Computed values

| Formula | Symmetry | System | Method | Remark | Adsorption energy of H less that of O by RPBE [eV] |
|---|---|---|---|---|---|
| C1 O1 Sc2 | No. 141 | - | RPBE | +0.13 eV on another face | -0.08 |
| Ni1 Pt3 | No. 166 | (0001) surface, slab: large | RPBE | - | -2.26 |